First-principles data

formula & space group & method & electronic density of states near the Fermi level (within about 0.2 eV) [states/eV per atom] \\
\hline
AuSn$_{2}$ & #140 & MS1 & 0.396 \\